DFT results

The band of the Si-O stretch of OH bonded to Si (the lower in wavenumber of 2 such; 2 modes per cell) at the reacting site after the step O-Ru(C5H5)(CO)2* + H2O → O-Ru(OH)(CO)2* + CpH (earlier: RuCpEt(CO)2 binds at O-H and loses Et as C2H6) on α-cristobalite SiO2(101) with 4.9 single silanols per nm² (1.6 nm² cell) was studied in rev-vdW-DF2 (remark: such values missed their lab check in r2SCAN+rVV10; the product may have lower forms), where its harmonic wavenumber (intensity-weighted mean) equals 894 cm-1.
Within r2SCAN meta-GGA, interstitial C at the coincidence interface of C54 TiSi2(001) with bcc Ta(110) (1 solute atom per 1.18 nm², 6:15 surface cell match, 10.7° rotation, Ta strained by 1.6% and 0.2%, a < b < c setting) (remark: this method missed its lab check; an idealized interface, with no sites tried inside the Ta; on the faces it's nearly two separate defects; the conductor would break within itself first) is found to have a Rice-Wang change in the work of separation per solute atom (negative if embrittling) (solute on the TiSi2 fracture surface) of 0.82 eV and a change in the work of separation per area (solute on the TiSi2 fracture surface) of 0.11 J/m².
Within r2SCAN meta-GGA, an O atom (bonded to 3 In and 1 Ga; 2.78 Å from the defect) at interstitial H (charge -1; as H on metal; nearest metals In at 2.0 Å, In at 2.0 Å, Ga at 3.0 Å, Ga at 3.2 Å and In at 3.5 Å) in amorphous In-Ga oxide (In:Ga = 2:1) (remark: not checked against measurements; a learned potential made the glass; usually not the lowest form at this charge; includes a lasting rearrangement of the glass; without the cell's charged background, about 0.2 eV higher per unit of positive charge; with the core hole its sign may differ) is found to have an initial-state O 1s binding-energy shift (relative to its element's mean in the defect-free film) of -0.26 eV and an initial-state O 1s binding-energy shift (relative to the same atom without the defect) of -0.08 eV.
The band of the antisymmetric deformation of CH3 bonded to N (the higher in wavenumber of 2 such; 2 modes per cell) at the reacting site before the step NMe2* + H* → HNMe2 (earlier: HNMe2 dissociates at a bond to H) on Mo(110) with no preadsorbed species (slab model with a cell area of 1.1 nm²) was studied in DFT (PBEsol) (remark: such values missed their lab check in r2SCAN+rVV10), where its harmonic wavenumber (intensity-weighted mean) equals 1408 cm-1.
A carbon–zirconium defect pair (CO–ZrGa) in β-gallium oxide (ground-state structure at each charge state q) was studied in HSE06 hybrid DFT (remark: not checked against measurements), where its change in formation energy at a hydrostatic volume change of -1.5% (charge -1, Fermi level at the valence band top) equals 304 meV, its change in formation energy at a hydrostatic volume change of +1.5% (charge -1, Fermi level at the valence band top) equals -300 meV, its change in formation energy at -2% biaxial strain in the (001) plane (charge -1, Fermi level at the valence band top) equals 612 meV, its change in formation energy at +2% biaxial strain in the (001) plane (charge -1, Fermi level at the valence band top) equals -690 meV, its change in formation energy at -1% strain under uniaxial stress along [100] (charge -1, Fermi level at the valence band top) equals 78 meV and its change in formation energy at +1% strain under uniaxial stress along [100] (charge -1, Fermi level at the valence band top) equals -76 meV.
Within PW6B95-D3(BJ)//ωB97X-D3(BJ), the gas-phase oxidative addition Cu(acac) + SiH4 → CuH(SiH3)(acac) (acac: acetylacetonate) (remark: the same calculation in ωB97M-V missed its lab check on transition metals' reaction enthalpies; a species has a lower, rearranged form; a species is a high-lying triplet, not what would really form) is found to have a reaction enthalpy at 298 K of 189.9 kJ/mol.
Within r2SCAN meta-GGA, hexagonal niobium disilicide (NbSi2) in P6222 is found to have a formation energy of -0.53 eV per atom. When it is measured, the formation enthalpy is -138.2 kJ/mol.
In on Ta's site in amorphous Ta50C25N25 (mean over sites) was studied in r2SCAN meta-GGA (remark: not checked against measurements; a learned potential made the glass; only 1 site gave a value; sites were chosen for an easy hop of the host's atom), where its binding energy to a neighbouring Ta vacancy (positive if they attract) equals 0.66 eV, its barrier to hop into a neighbouring Ta vacancy equals 0.17 eV and its activation energy of the vacancy hop relative to Ta's own (barrier difference less binding) equals -2.24 eV.
Within HISS, vacant Ga site near the interface of pseudomorphic Al0.5Ga0.5N on GaN(0001) (interface 1 between Ga-polar GaN (0001) and Al0.5Ga0.5N, 3.6 Å into the GaN, site with 4 N bonds, εF at VBM of GaN, α-Ga reference) (remark: one site in one model; a hybrid's energy for a metal is a doubtful reference; not checked against measurements) is found to have a formation energy (charge 0) of 7.96 eV, a formation energy (charge -1) of 9.77 eV, a formation energy (charge -2) of 12.04 eV and a formation energy (charge -3) of 14.74 eV.
Within HSE06 hybrid DFT, Zn on Hf's site in free-standing monolayer 1T-HfS2 (remark: such values missed their lab check) is found to have a transition level above valence band (+2/0) of 0.37 eV, a transition level below conduction band (+2/0) of 1.81 eV, a transition level relative to the vacuum level (+2/0) of -6.68 eV, a transition level above valence band (0/-2) of 1.17 eV, a transition level below conduction band (0/-2) of 1.01 eV and a transition level relative to the vacuum level (0/-2) of -5.88 eV.
Within rev-vdW-DF2, the reaction HfCpNCl* → HfCpN* + Cl* on Hf/N-terminated HfN(100) is found to have a Hf-Cl distance in the transition state (breaking bond) of 3.44 Å, a magnitude of the transition state's imaginary frequency (rigid slab) of 65 cm-1, a net Bader charge on the adsorbate in the transition state of -1.15 e and a zero-point correction to the forward barrier of -0.01 eV.
An O atom (neighbours In at 2.08 Å (which has 6 O), In at 2.09 Å (5 O), Zn at 2.15 Å (5 O), Zn at 2.36 Å (5 O)) in amorphous In-Zn oxide (In:Zn = 5:1) (defect-free, quenched sample 3, 1 eV broadening, energy scale calibrated to ZnO's measured peak) was studied in r2SCAN with a full core hole (remark: not checked against measurements; a learned potential made the glass), where its peak cross-section of the O K-edge absorption (1st of 4 peaks) equals 0.86 Mb, its peak cross-section of the O K-edge absorption (2nd of 4 peaks) equals 0.89 Mb, its peak cross-section of the O K-edge absorption (3rd of 4 peaks) equals 0.75 Mb and its peak cross-section of the O K-edge absorption (4th of 4 peaks) equals 0.42 Mb.
the first intermediate in the aqueous cleavage of the Si-N bond of Si(NH2)3-NH2 (a cluster model of silicon nitride) by H2F3⁻ (3 further explicit waters, etchant at 1 mol/L, associative path; at this point: adduct) was studied in ωB97M-V/SMD//B3LYP-D4, where its Si-N Wiberg bond order (bond to the leaving group) equals 0.41, its intrinsic atomic orbital charge on the central Si equals 1.77 e, its intrinsic atomic orbital charge on the leaving N equals -0.78 e and its Si-F Wiberg bond order (new bond) equals 0.48.
Within HSE06 hybrid DFT, C_i near the Al2O3/4H-SiC(0001) interface (0.6 Å into the amorphous Al2O3 from interface 2, the C face, (000-1), of 4H-SiC against Al2O3, bonded to 1 C + 1 O at charge +2, bonded to 1 Al + 1 C + 1 O at charge -4, Fermi level at the VBM of 4H-SiC, against graphite) (remark: one site in one model; not checked against measurements) is found to have a formation energy (charge +2) of 0.62 eV and a formation energy (charge +1) of 1.41 eV.
Within optB86b-vdW on r2SCAN geometries, a silver interstitial (Ag_i) in hexagonal hafnium (Hf) in P63/mmc (remark: not checked against measurements) is found to have a solution energy (against bulk Ag) of 3.50 eV.
vacancy-compensated Mg-doped ZrO2 (monoclinic, P21/c) with 6.25% Mg on cation sites and 3.12% vacancies on O sites (epitaxially strained to the (001) plane of the polar phase at +2% biaxial strain, in its own lowest-energy orientation, single Zr30Mg2O62 SQS) was studied in HSE06 on r2SCAN+rVV10 geometries (remark: not checked against measurements), where its highest filled level relative to the polar Pca21 film's (aligned at the anions) equals -0.04 eV and its lowest empty level relative to the polar Pca21 film's (aligned at the anions) equals -0.12 eV.